Formula & Symmetry & System & Functional & Remark & Result \\
\hline
RhAl & Pm-3m & free-standing 0.74 nm thick (100) film, 5 atomic layers, both faces Al-terminated, 300 K, current along [011] & PBEsol + non-self-consistent spin-orbit coupling on rescaled r²SCAN geometries & not checked against measurements; functionals differ widely on its moments; run without spin, though it may be magnetic & width-normalised ballistic conductance for a chemical potential shift of -0.2 eV 4.58 G₀/nm; width-normalised ballistic conductance for a chemical potential shift of -0.1 eV 5.93 G₀/nm; width-normalised ballistic conductance for a chemical potential shift of +0.1 eV 8.53 G₀/nm; width-normalised ballistic conductance for a chemical potential shift of +0.2 eV 10.3 G₀/nm \\
ZnInGaO4 & R3m & Fe on Zn's site, ordered model, charge +2, 4 unpaired electrons, no free-carrier scattering, averaged over directions & HSE06 (partly with r²SCAN force constants) + T-matrix and Boltzmann transport & the same calculation in r2SCAN missed its lab check on dopants that give free carriers; the defect's scattering is probably a little low; leaves out scattering by the defect's spin or reorientation; the real, disordered material conducts heat much less well & κ_lat(300 K) at a defect concentration of 1×10¹⁷ cm⁻³ 25.4 W m⁻¹ K⁻¹; lattice thermal conductivity at room temperature for a defect concentration of 1 × 10¹⁸ cm⁻³ 25.3 W m⁻¹ K⁻¹; phonon thermal conductivity at room temperature and a defect density of 1 × 10¹⁹ cm⁻³ 24.7 W m⁻¹ K⁻¹; phononic thermal conductivity at room temperature with 1 × 10²⁰ defects per cubic centimeter 20.7 W m⁻¹ K⁻¹; phonon thermal conductivity at room temperature and a defect density of 1 × 10²¹ cm⁻³ 12.1 W m⁻¹ K⁻¹ \\
Mo(111) with adsorbed AlCl2 & - & - & optB88-vdW//rev-vdW-DF2 & the same calculation in rev-vdW-DF2 missed its lab check & formation energy (reference species: Al(s), HCl(g), H2(g)) -5.12 eV \\
SiGe (F-43m) with Sb on 0.926% of the Ge sites (2.2×10²⁰ cm⁻³) & - & ordered alloy, periodic array of neutral dopants, at the undoped r2SCAN lattice, no spin-orbit coupling & r²SCAN & not checked against measurements & energy separation of the L valley from the lowest conduction band minimum in the undoped crystal 0.421 eV; conduction valley shift (E_L − E_c)_doped − (E_L − E_c)_undoped 0.009 eV \\
hydroxylated (010) surface of β-Ga2O3 with terminal and bridging OH densities of 5.8 and 5.8 nm⁻², respectively & - & reaction O-H* + SnCl4 → O-SnCl3* + HCl (first ligand exchange), 1.37 nm² supercell & r²SCAN+rVV10 & the saddle covers only part of the step & ZPE correction to the activation barrier, relative to the adsorbed state -0.07 eV; zero-point vibrational energy (ZPVE) correction to the TS energy, relative to the separated reactants -0.03 eV \\
O vacancy in an W(110)/amorphous SiO2/W(110) stack with 1.8 more O per nm² & - & amorphous SiO2 region, 8.0 Å away from the last atomic plane of the electrode at interface 2, bonded to 2×Si, 8.8×10¹³ cm⁻² & LAK & one site in one model & q at E_F of the electrode 0.00 e; Bader electrons gained by the electrode from the defect 0.05 \\
OH-terminated amorphous HfO2 (6.7 OH nm⁻²) & - & reaction O-H* + Zr(NMe2)4 → O-Zr(NMe2)3* + HNMe2 (Zr(NMe2)4 = tetrakis(dimethylamido)zirconium), surface cell area 1.19 nm² & r²SCAN+rVV10 & one patch of a glass that a learned potential made & newly formed Zr-O bond length in the product 2.03 angstrom \\
amorphous In-Ga-Zn-O (In:Ga:Zn = 4:1:1) & - & 10 non-hydroxyl O atoms (those within 4 Å of the defect) at interstitial H (charge -1; as a hydroxyl; nearest metals In at 2.4 Å, In at 2.4 Å, In at 2.5 Å, In at 2.9 Å and Ga at 3.0 Å) & r²SCAN & not checked against measurements; a learned potential made the glass; metals trap two of the electrons, and in HSE06 such forms are almost never as stable as charge +1; includes a lasting rearrangement of the glass; without the cell's charged background, about 0.2 eV higher per unit of positive charge & site-averaged initial-state O 1s CLBE shift relative to the same sites without the defect -0.14 eV \\